Computed values

When Na2HgO2 (I4/mmm, no. 139) (-0.5% uniaxial deformation along [100]) is calculated with DFT-PBEsol, the wavenumber of the lowest-lying optical phonon at the Brillouin zone centre (negative if imaginary) is 102.3 1/cm, the directionally averaged lattice thermal conductivity κL at 300 K is 5.258 W/m·K, the 300 K lattice thermal conductivity (LTC) transverse to the c axis is 4.554 W/m·K, the lattice thermal conductivity parallel to c (300 K) is 6.667 W/m·K and the isotopically pure lattice thermal conductivity κ_pure at 300 K, averaged over x, y and z is 5.291 W/m·K.